Computed values

Formula; Space group; System; Functional; ΔE_sub [eV]
Ti2Ni; Fd-3m; Ag substituting for Ni, 1 in 8; r²SCAN; 1.38